DFT results

[DFT (PBEsol)] Cd2Zn8S8TeSe (space group Pm): orientationally averaged effective hole mass (harmonic average) = 0.314 m_0, enthalpy of mixing ΔH_mix from the R3m end members CdZn4S4Te and CdZn4S4Se = 0.489 meV per atom
[DFT (r2SCAN)] Na2NbSbO6 (space group R3) (remark: doubtful): orientationally averaged effective hole mass (harmonic average) = 4.149 m_0
[DFT (LDA)] ZnPS3 (space group C2/m): orientationally averaged effective hole mass (harmonic average) = 0.620 m_0
[DFT (LDA)] H2NiO2 (space group P-3m1), two-dimensional crystal, 2-layer slab: orientationally averaged effective hole mass (harmonic average) = 1.145 m_0, largest local magnetic moment (spin contribution) = 1.578 μB